MgO (magnesium oxide) (space group Fm-3m), Zr atom occupying a Mg lattice site (Zr_{Mg}) / r2SCAN with HSE06 band edges / ZPL energy for hole capture by the +1 charge state: 4.95 eV / E_rel (h⁺ capture at q = +1): 1.28 eV / mean phonon energy of the q → q + 1 hole-capture transition with q = +1: 80 meV / lower-bound Huang-Rhys factor for capture of a hole by the defect with charge +1: 16.0 / classical hole capture barrier from the configuration coordinate diagram (initial charge +1): 2.63 eV / peak photon energy emitted if hole capture by the +1 charge state is radiative: 3.67 eV
ScIn(BO3)2 (space group R-3), Mg on In's site / r2SCAN with HSE06 band edges (remark: further charges may be stable) / ZPL energy for electron capture by the 0 charge state: 4.78 eV / Franck-Condon shift dFC for capture of an electron by a center of charge 0: 1.27 eV / mean phonon energy ħω for electron capture at q = 0: 90 meV / lower limit of the Huang-Rhys parameter for electron capture at q = 0: 14.0 / configuration-coordinate crossing-point barrier for electron capture by the 0 charge state: 2.44 eV / PL peak position for radiative electron capture by the 0 charge state: 3.51 eV
YPSe3S (space group P-1), Mg atom occupying an Y lattice site (Mg_{Y}) / r2SCAN+rVV10 with HSE06 band edges (remark: further charges may be stable) / ZPL energy for electron capture by the 0 charge state: 1.29 eV / Franck-Condon shift dFC for capture of an electron by a center of charge 0: 0.54 eV / mean phonon energy ħω for electron capture at q = 0: 28 meV / configuration-coordinate crossing-point barrier for electron capture by the 0 charge state: 0.26 eV / PL peak position for radiative electron capture by the 0 charge state: 0.75 eV / emission FWHM at room temperature for electron capture in charge state 0: 0.41 eV
SrMg2Bi2 (space group P-3m1), (10-11) surface, ending in Mg over Bi / r2SCAN+rVV10 / calculated surface band gap: 1.13 eV
Ca2Ru0.5Sb1.5O7 (space group Fd-3m), substitutionally disordered alloy / HSE06 / calculated bandgap energy: 0.82 eV
OsBr4 (osmium tetrabromide) (space group Pbca), (011) surface, terminated by Br (out of OsBr3), with Br (out of OsBr3), OsBr2 (out of OsBr3), Br, OsBr2 (out of OsBr3) and Br beneath, from the bulk band edges / HSE06 / conduction band minimum below the vacuum level: 5.57 eV
PaHI2 (space group R3m) / r2SCAN+rVV10 / monolayer thickness t (top to bottom atomic plane): 4.48 angstrom / monolayer strain on release from the crystal: 0.0 % / bulk interlayer spacing: 7.95 angstrom / minimum interatomic separation between neighbouring layers: 4.17 angstrom
cubic potassium hexabromoplatinate(IV) (space group Fm-3m), (331) surface, terminated by 2 Br (out of KBr3), with KBr (out of KBr3) and Pt beneath / r2SCAN+rVV10 / surface formation energy: 0.20 J/m^2
zinc-blende boron arsenide, interstitial Pt (Pt_{i}) diffusion, neutral charge state / r2SCAN / three-dimensional migration energy: 1.08 eV
BaGa(BO3)F2 (space group P63/m), B vacancy, in the growth that favours it most / r2SCAN with HSE06 band edges (remark: further charges may be stable) / formation energy at the VBM for charge state +3: 0.57 eV / formation energy at the VBM for charge state +2: 0.48 eV / formation energy at the VBM for charge state +1: 2.25 eV / formation energy at the VBM for charge state 0: 5.30 eV / formation energy at the VBM for charge state -1: 8.17 eV / formation energy at the VBM for charge state -2: 12.36 eV
wurtzite aluminum nitride (space group P63mc), Ca–vacancy complex (Ca_{Al}–Va_{Al}) / HSE06 (remark: Ca_Al–v_Al(+1) can rearrange into a lower defect; the host may rearrange around Ca_Al–v_Al(+1); Ca_Al–v_Al can rearrange into a lower defect) / net magnetic moment of the defect with charge +1: 1 μ_B
brannerite-type ZnV2O6 (space group C2/m), V on Zn's site / HSE06 / ZPL energy for electron capture by the +2 charge state: 2.22 eV / Franck-Condon shift dFC for capture of an electron by a center of charge +2: 0.63 eV / mean phonon energy ħω for electron capture at q = +2: 83 meV / lower limit of the Huang-Rhys parameter for electron capture at q = +2: 7.7 / configuration-coordinate crossing-point barrier for electron capture by the +2 charge state: 0.99 eV / PL peak position for radiative electron capture by the +2 charge state: 1.58 eV
Zr2Pd2GaBi (space group I-42d), (001) surface, terminated by half a plane of Pd, with Zr beneath, from the bulk band edges / r2SCAN / conduction band minimum below the vacuum level: 3.74 eV
orthorhombic zinc silicon nitride, N-on-Si antisite defect (N_{Si}) / r2SCAN with HSE06 band edges / ZPL energy for electron capture by the +1 charge state: 2.69 eV / Franck-Condon shift dFC for capture of an electron by a center of charge +1: 2.35 eV / mean phonon energy ħω for electron capture at q = +1: 46 meV / lower limit of the Huang-Rhys parameter for electron capture at q = +1: 51.0 / configuration-coordinate crossing-point barrier for electron capture by the +1 charge state: 0.01 eV
CoTeO4 (space group P2/m) / r2SCAN+U+rVV10 / average volume per atom: 12.0 A^3/atom
Hf3GeO8 (space group P-43m), vacant O site (Va_{O}), site 4e at 0.7 0.7 0.7 / DD-RSH-CAM (remark: further charges may be stable) / E(2+/0) - E_VBM: 3.69 eV / E_CBM - E(2+/0): 3.51 eV
HgCd3Te4 (space group P-43m), interstitial Te / r2SCAN+rVV10 with HSE06 band edges / number of unpaired electrons (q = +2): 0.00 / number of unpaired electrons (q = +1): 1 / number of unpaired electrons (q = 0): 0.00
Cu2CdSiSeS3 (space group Cm), (111) surface, S-terminated, with Si beneath and, on the other side, Cu-terminated, with S beneath / r2SCAN / mean specific surface energy: 0.50 J/m^2 / average isotropic surface stress (positive = tensile): 0.2 N/m
α-FeP4 (space group P21/c), P vacancy, site 4e at 0.35 0.11 0.15, in the growth that favours it most / r2SCAN with HSE06 band edges (remark: further charges may be stable) / formation energy at the VBM for charge state +1: 1.93 eV / formation energy at the VBM for charge state 0: 2.82 eV / formation energy at the VBM for charge state -1: 3.96 eV / formation energy at the VBM for charge state -2: 5.65 eV
ordered TiGe0.5Si1.5 (space group C2221), dilute-limit Sb incorporation / r2SCAN (remark: it replaces Ge; with a chemical potential of 0.0 eV for the replaced atom) / solution energy relative to the elemental solute: 0.72 eV
double perovskite Ba2CaTeO6, vacant Ca site (Va_{Ca}) / r2SCAN with HSE06 band edges / ZPL energy for electron capture by the -1 charge state: 4.05 eV / Franck-Condon shift dFC for capture of an electron by a center of charge -1: 1.34 eV / mean phonon energy ħω for electron capture at q = -1: 52 meV / lower limit of the Huang-Rhys parameter for electron capture at q = -1: 25.7 / configuration-coordinate crossing-point barrier for electron capture by the -1 charge state: 1.37 eV / PL peak position for radiative electron capture by the -1 charge state: 2.71 eV
FeUSe3 (space group Cmcm), (010) surface, terminated by half a plane of Fe, with Se beneath, from the bulk band edges / r2SCAN / conduction band minimum below the vacuum level: 5.29 eV
MnPt2Cu (space group P4/mmm), (100) surface, ending in PtCu over MnPt and, on the other side, ending in MnPt over PtCu / r2SCAN / mean specific surface energy: 2.03 J/m^2 / average isotropic surface stress (positive = tensile): 1.8 N/m
Y5Al4 (space group C2/m), (001) surface, ending in Y over Al and, on the other side, ending in Al over Y / r2SCAN / mean specific surface energy: 1.23 J/m^2 / average isotropic surface stress (positive = tensile): 0.9 N/m